Computed values

Substitutional aluminum in cubic diamond (carbon) (charge +1, spin 1, about C3v symmetry, nucleus: C with 4 C at 1.49 to 1.56 Å, 1.49 Å from the atom with the most spin, mean of 3 alike) was studied in PBEsol on HSE06 geometries (remark: probably depends on the cell's size), where its carbon-13 contact hyperfine coupling equals -2.57 MHz, its b(¹³C) (where A∥ = a + 2b) equals 1.07 MHz and its spin density integrated over the atom's Voronoi cell equals 0.015 electrons. Within PBEsol on HSE06 geometries, manganese at the silicon position in 4H-carborundum (4H polytype, charge 0, spin 3/2, on the hexagonal site of Si, about C3v symmetry, nucleus: C with 4 Si at 1.88 to 1.89 Å, 4.77 Å from the atom with the most spin, mean of 3 alike) (remark: may be spin-contaminated) is found to have a carbon-13 contact hyperfine coupling of 3.47 MHz, a b(¹³C) (where A∥ = a + 2b) of 0.44 MHz and a spin density integrated over the atom's Voronoi cell of 0.009 electrons.